- ordered YGa0.75Al0.25 [Pmm2, No. 25], neutral vacancy on the Ga sublattice (V(Ga)) (site 3 of 3), 32 atoms/cell: DFT-PBEsol near-Fermi-level density of states (DOS, window half-width ≈ 0.4 eV) 0.920 states/eV per atom
- Ba2Pt6GeAs [R-3m], Pb substituting for As, 1 in 4: DFT (r2SCAN) near-Fermi-level density of states (DOS, window half-width ≈ 0.4 eV) 0.365 states/eV per atom
- Mg2HfPd9 [P4/mmm, No. 123], neutral Pd antisite on the Mg site (Pd(Mg)), 48 atoms/cell: hybrid DFT (HSE06) near-Fermi-level density of states (DOS, window half-width ≈ 0.4 eV) 0.511 states/eV per atom
- Ni6AuIn3Sn2 [Pmm2], Si substituting for Sn (site 1 of 2), 1 in 4: hybrid DFT (HSE06) near-Fermi-level density of states (DOS, window half-width ≈ 0.4 eV) 0.410 states/eV per atom
- Mg3Zr2 [R-3m, No. 166], Nb on the Zr site (Nb(Zr)), 1-in-14 replacement: DFT (r2SCAN) near-Fermi-level density of states (DOS, window half-width ≈ 0.4 eV) 0.732 states/eV per atom
- Co3GaAl3 [R-3m, No. 166]: OFR2 near-Fermi-level density of states (DOS, window half-width ≈ 0.4 eV) 0.469 states/eV per atom, near-EF spin polarization 19.53 %, maximum local spin moment 0.302 μ_B
- HfWSi [Pnma, No. 62]: vdW-DF3-opt2 near-Fermi-level density of states (DOS, window half-width ≈ 0.4 eV) 0.403 states/eV per atom
- Ca2Pd9Bi [P4/mmm, No. 123], Zn on the Pd site (Zn(Pd)) (site 1 of 4), 1-in-18 replacement: DFT (r2SCAN) near-Fermi-level density of states (DOS, window half-width ≈ 0.4 eV) 0.537 states/eV per atom